r2SCAN+rVV10 with HSE06 band edges predicts that ZnPS3 on phosphorene (remark: this method failed a lab check: barrier for holes) has a VBM of phosphorene relative to ZnPS<sub>3</sub> of 1.38 eV.
r2SCAN+rVV10 gives P4/nmm tungsten trioxide (001) with a Pmc2<sub>1</sub> AlGaN<sub>2</sub> (100) [wurtzite (11-20)] overlayer an ideal work of separation of 0.905 J/m^2, a shortest nearest-neighbour distance across the interface of 1.84 angstrom and an interface dipole potential step ΔV of -0.272 eV.
HSE06 + SOC gives the germanium–In<sub>0.1875</sub>Ga<sub>0.8125</sub>As<sub>0.0625</sub>P<sub>0.9375</sub> heterointerface grown on Ge(110) a VBM of Ge relative to In<sub>0.1875</sub>Ga<sub>0.8125</sub>As<sub>0.0625</sub>P<sub>0.9375</sub> of 0.906 eV, a computed band gap E<sub>g</sub> of Ge of 0.716 eV and a computed band gap E<sub>g</sub> of In<sub>0.1875</sub>Ga<sub>0.8125</sub>As<sub>0.0625</sub>P<sub>0.9375</sub> of 1.85 eV.
r2SCAN+rVV10 with HSE06 band edges predicts that Pnma LaCrO3(100) on R-3m SrCN2(01-12) has a VBM of LaCrO<sub>3</sub> relative to SrCN<sub>2</sub> of -0.180 eV and a CBM of LaCrO<sub>3</sub> relative to SrCN<sub>2</sub> of -0.181 eV.
r2SCAN+rVV10 with HSE06 band edges predicts that P-3m1 CaZn<sub>2</sub>As<sub>2</sub> (0001) deposited on P6<sub>3</sub>/mmc gallium(II) sulfide (0001) has a VBM of CaZn<sub>2</sub>As<sub>2</sub> relative to GaS of 1.86 eV and a CBM of CaZn<sub>2</sub>As<sub>2</sub> relative to GaS of 0.791 eV.
r2SCAN+rVV10 predicts that bilayer ScHCl (remark: this method failed a lab check: normal stiffness) has a normal interface stiffness (K<sub>nn</sub>) of 51.3 GPa/nm.
r2SCAN+rVV10 with HSE06 band edges gives Cm ScAl3N4(010) [wurtzite (11-20)] on Cmcm InVO4(010) a VBM of ScAl<sub>3</sub>N<sub>4</sub> relative to InVO<sub>4</sub> of 1.69 eV and a CBM of ScAl<sub>3</sub>N<sub>4</sub> relative to InVO<sub>4</sub> of 2.08 eV.
r2SCAN+rVV10 with HSE06 band edges predicts that I4/mmm Ba<sub>4</sub>Sb<sub>2</sub>O (001) deposited on P4/nmm Ba<sub>2</sub>OTe (001) has a VBM of Ba<sub>4</sub>Sb<sub>2</sub>O relative to Ba<sub>2</sub>OTe of 1.07 eV and a CBM of Ba<sub>4</sub>Sb<sub>2</sub>O relative to Ba<sub>2</sub>OTe of -0.391 eV.
r2SCAN+rVV10 gives molybdenum (110) bonded to zirconium carbide (001) an ideal work of separation of 3.46 J/m^2, a min(W<sub>sep</sub>, 2γ_metal) of 3.46 J/m^2, a contact angle (CA) of 88.4 ° and a separation between the metal and substrate slabs of 1.69 angstrom.
r2SCAN+rVV10 with HSE06 band edges gives Fm-3m lithium bromide (100) deposited on Fd-3m germanium (100) a VBM of LiBr relative to Ge of -3.00 eV and a CBM of LiBr relative to Ge of 2.46 eV.
r²SCAN predicts that the (210) surface of Cd4OS3 (P-43m) (remark: perhaps lowered by a distortion) has a surface energy σ of 0.6 J/m^2.
r²SCAN gives the scandium/germanium (001) contact an interfacial energy of -3.70 J/m^2.